## rhombohedral Be2Mg5S4Se3 in R3m
r²SCAN results
average volume per atom: 21.6 Å3/atom

## NbPt4Se8Te2 in P3m1
rVV10 results
average volume per atom: 23.3 Å3/atom